First-principles data

At the r2SCAN shifted to the HSE06 gap level, Ra2CaC6O6N6 (space group R-3) shows an onset of direct absorption at 1 per μm of 6.11 eV, a calculated onset above band gap of 0.04 eV, an onset of direct absorption at 10 per μm of 6.14 eV, a direct absorption at 589 nm of 0.00 per μm and an efficiency of an ideal solar cell 0.5 μm thick by direct absorption of 0.0 %.
According to r2SCAN+rVV10 shifted to the HSE06 gap, BaSiSe3 (space group C2/m) has an onset of direct absorption at 1 per μm of 3.29 eV, a calculated onset above band gap of 0.31 eV, an onset of direct absorption at 10 per μm of 3.59 eV, a direct absorption at 589 nm of 0.00 per μm and an efficiency of an ideal solar cell 0.5 μm thick by direct absorption of 2.3 %.
At the r2SCAN+rVV10 shifted to the HSE06 gap level, C26H36CoN2O14 (space group P-1) shows an onset of direct absorption at 1 per μm of 5.84 eV, a calculated onset above band gap of 1.33 eV, an onset of direct absorption at 10 per μm of 6.27 eV, a direct absorption at 589 nm of 0.00 per μm and an efficiency of an ideal solar cell 0.5 μm thick by direct absorption of 0.0 %.
According to r2SCAN+rVV10 shifted to the HSE06 gap, Cs2NaHoI6 (space group I4/m) (remark: 4f levels left out) has an onset of direct absorption at 1 per μm of 4.55 eV, a calculated onset above band gap of 0.10 eV, an onset of direct absorption at 10 per μm of 4.69 eV, a direct absorption at 589 nm of 0.00 per μm and an efficiency of an ideal solar cell 0.5 μm thick by direct absorption of 0.0 %.
According to r2SCAN shifted to the HSE06 gap, Ca2BN2Cl (space group Pnma) has an onset of direct absorption at 1 per μm of 5.13 eV, a calculated onset above band gap of 0.57 eV, an onset of direct absorption at 10 per μm of 5.21 eV, a direct absorption at 589 nm of 0.00 per μm and an efficiency of an ideal solar cell 0.5 μm thick by direct absorption of 0.0 %.
According to r2SCAN shifted to the HSE06 gap, strontium magnesium niobate (space group P-3m1) has an onset of direct absorption at 1 per μm of 4.82 eV, a calculated onset above band gap of 0.56 eV, an onset of direct absorption at 10 per μm of 5.09 eV, a direct absorption at 589 nm of 0.00 per μm and an efficiency of an ideal solar cell 0.5 μm thick by direct absorption of 0.0 %.
According to r2SCAN+rVV10 shifted to the HSE06 gap, Y(SH)2Cl (space group P21/m) has an onset of direct absorption at 1 per μm of 3.83 eV, a calculated onset above band gap of 0.57 eV, an onset of direct absorption at 10 per μm of 5.06 eV, a direct absorption at 589 nm of 0.00 per μm and an efficiency of an ideal solar cell 0.5 μm thick by direct absorption of 0.4 %.
At the r2SCAN+U shifted to the HSE06 gap level, RbBa2V2F11 (space group I4/mmm) shows an onset of direct absorption at 1 per μm of 6.21 eV, a calculated onset above band gap of 2.66 eV, an onset of direct absorption at 10 per μm of 6.24 eV, a direct absorption at 589 nm of 0.00 per μm and an efficiency of an ideal solar cell 0.5 μm thick by direct absorption of 0.0 %.